DFT results

* Pd2 Tl3 (#164), (10-10) in-plane biaxial strain of -2.4%, no out-of-plane cell relaxation: r2SCAN (remark: without LO-TO splitting) highest phonon wavenumber at q = 0 (without LO–TO splitting) 170 cm^-1
* Cd8S6SeTe (R3m), -1% uniaxial strain along [0001]: r2SCAN (remark: without LO-TO splitting) highest phonon wavenumber at q = 0 (without LO–TO splitting) 293 cm^-1
* Ba3BSbO3 (P63/mmc): PBEsol (remark: without LO-TO splitting) highest phonon wavenumber at q = 0 (without LO–TO splitting) 1176 cm^-1
* TiMo2NbC2 (Pm): PBEsol (remark: without LO-TO splitting) highest phonon wavenumber at q = 0 (without LO–TO splitting) 694 cm^-1
* Au1 F1 Ra1 Se1 (#129), under biaxial strain of -1.5% in the (110) plane: HSE06 (remark: without LO-TO splitting) highest phonon wavenumber at q = 0 (without LO–TO splitting) 246 cm^-1
* Cd2 Cs2 S1 Se2 (#12): r2SCAN (remark: without LO-TO splitting) highest phonon wavenumber at q = 0 (without LO–TO splitting) 334 cm^-1
* Ga1 Ir2 Ni1 (#123): r2SCAN (remark: without LO-TO splitting) highest phonon wavenumber at q = 0 (without LO–TO splitting) 253 cm^-1
* monoclinic AlNbO4 (C2/m), +2% biaxial strain in the (001) plane: r2SCAN (remark: without LO-TO splitting) highest phonon wavenumber at q = 0 (without LO–TO splitting) 933 cm^-1
* Pt3 Se10 Sn1 Zr1 (#156), external pressure of 1.5 GPa: rVV10 (remark: without LO-TO splitting) highest phonon wavenumber at q = 0 (without LO–TO splitting) 244 cm^-1
* hexagonal HgO, under biaxial strain of +4.5% in the (11-20) plane: SevenNet-0+D3(BJ) (machine-learned potential) (remark: without LO-TO splitting) highest phonon wavenumber at q = 0 (without LO–TO splitting) 560 cm^-1
* Ga2NAs (P3m1), +1% biaxial strain in the (11-20) plane: r2SCAN (remark: without LO-TO splitting) highest phonon wavenumber at q = 0 (without LO–TO splitting) 613 cm^-1
* Hg1 Mg1 Te4 Zn2 (#6): PET-OMat-S (machine-learned potential) (remark: without LO-TO splitting) highest phonon wavenumber at q = 0 (without LO–TO splitting) 252 cm^-1